ωB97M-V//ωB97X-D3(BJ) predicts that the gas-phase dissociation LaCl2(NEtMe) → LaCl(NEtMe) + Cl (remark: not checked against measurements) has a D_0 of 5.52 eV.

PBE0-D3(BJ)//ωB97X-D3(BJ) predicts that the gas-phase dissociation PdOF → PdF + O (remark: not checked against measurements) has a D_0 of 2.85 eV.